{"compound": "an O vacancy with added H near the interface of amorphous HfO2 on amorphous InGaZn4O7", "system": "0.9 Å into the amorphous InGaZn4O7 from interface 2", "method": "r²SCAN", "remark": "one site in one model; a nearby site is lower; a lower state of another sort isn't counted; a lower structure may be missing; the passivant doesn't stay bonded at the defect; includes a wider rearrangement of the stack; not checked against measurements", "binding energy versus interstitial H 5.8 Å into amorphous InGaZn4O7, positive if bound, p-type limit with EF at the a-InGaZn4O7 VBM [eV]": 1.09}